Calculated properties

LaNiP2 (space group I-4m2) | DFT (r2SCAN) | average atomic basin volume of lanthanum from Bader analysis 19.7 Å³ | average atomic basin volume of nickel from Bader analysis 12.8 Å³ | average atomic basin volume of phosphorus from Bader analysis 20.6 Å³
AuSb2Se (space group Pmmm) | DFT (r2SCAN) | average atomic basin volume of gold from Bader analysis 24.6 Å³ | average atomic basin volume of antimony from Bader analysis 23.3 Å³ | average atomic basin volume of selenium from Bader analysis 24.2 Å³
Pb3As2O8 (space group R-3m) | DFT (r2SCAN) | average atomic basin volume of lead from Bader analysis 20.2 Å³ | average atomic basin volume of arsenic from Bader analysis 7.5 Å³ | average atomic basin volume of oxygen from Bader analysis 14.1 Å³
Sn2Au15La2 (space group R-3m) | DFT (r2SCAN) | average atomic basin volume of lanthanum from Bader analysis 21.9 Å³ | average atomic basin volume of gold from Bader analysis 20.1 Å³ | average atomic basin volume of tin from Bader analysis 21.3 Å³
Mn6TiGe6 (space group P6/mmm) | DFT (r2SCAN) | average atomic basin volume of titanium from Bader analysis 11.3 Å³ | average atomic basin volume of manganese from Bader analysis 11.2 Å³ | average atomic basin volume of germanium from Bader analysis 17.0 Å³
IrGa5 (space group I4/mcm) | DFT (r2SCAN) | average atomic basin volume of iridium from Bader analysis 21.2 Å³ | average atomic basin volume of gallium from Bader analysis 16.0 Å³
C20H18I2N2O6Pd (space group P-1) | r²SCAN+rVV10 | average atomic basin volume of nitrogen from Bader analysis 17.6 Å³ | average atomic basin volume of hydrogen from Bader analysis 5.8 Å³ | average atomic basin volume of palladium from Bader analysis 20.7 Å³ | average atomic basin volume of carbon from Bader analysis 9.6 Å³ | average atomic basin volume of oxygen from Bader analysis 15.3 Å³ | average atomic basin volume of iodine from Bader analysis 52.8 Å³
C7H6N2O5 (space group Cc) | r²SCAN+rVV10 | average atomic basin volume of carbon from Bader analysis 9.2 Å³ | average atomic basin volume of hydrogen from Bader analysis 5.9 Å³ | average atomic basin volume of oxygen from Bader analysis 15.2 Å³ | average atomic basin volume of nitrogen from Bader analysis 6.8 Å³